| Compound | Symmetry | Method | Remark | Result | experimental value |
|---|---|---|---|---|---|
| SnPo | R3m | HSE | - | computed minimum direct band gap 0.22 eV | - |
| K-Cd-Pb compound K2CdPb | Cmcm | HSE | - | computed minimum direct band gap 0.43 eV | - |
| Y6Zr3W3N16 (yttrium zirconium tungsten nitride) | Pm | r²SCAN | - | computed minimum direct band gap 2.53 eV | - |
| LiY3MgAs4 | R3m | HSE | - | computed minimum direct band gap 1.45 eV | - |
| perfluoroammonium tetrafluoroborate ((NF4)(BF4)) | P-43m | HSE | - | computed minimum direct band gap 7.16 eV | - |
| BHF2 | Cmcm | HSE06+D3 | - | computed minimum direct band gap 8.94 eV; density 1.36 g/cm³; ΔE vs. competing phases 65 meV per atom | - |
| LiBeP (lithium beryllium phosphide) | P63mc | HSE06+D3 | - | computed minimum direct band gap 2.36 eV; density 2.34 g/cm³; ΔE vs. competing phases 9 meV per atom | LiBeP (anti-PbFCl type, P4/nmm): density = 1.98 g/cm³ |
| Pb7Sb2F20 | P21/m | HSE | - | computed minimum direct band gap 5.81 eV; computed band gap in the presence of spin-orbit coupling 5.41 eV | - |
| ZnInAl3As4Se | R3m | HSE | - | computed minimum direct band gap 1.66 eV | - |
| LaSm(BO3)2 | R-3 | HSE | 4f levels left out | computed minimum direct band gap 6.52 eV | - |
| zincblende gallium(III) arsenide | - | HSE | - | computed minimum direct band gap 1.45 eV; computed band gap in the presence of spin-orbit coupling 1.33 eV | band gap = 1.4 eV (zincblende), band gap = 1.42 eV (300 K, bulk) |
| Cs2Hf3O6(O2) | C2/m | HSE | - | computed minimum direct band gap 3.09 eV; density 6.45 g/cm³; ΔE vs. competing phases 30 meV per atom | - |
| ordered InTe0.5S2.5 | Pnma | HSE | - | computed minimum direct band gap 1.21 eV | - |
| pyrite-type GeN2 | Pa-3 | HSE | - | computed minimum direct band gap 4.38 eV | - |
| In2C3Te3 | P3m1 | HSE | - | computed minimum direct band gap 0.11 eV | - |
| half-Heusler VCoSn | F-43m | HSE | - | computed minimum direct band gap 1.81 eV | - |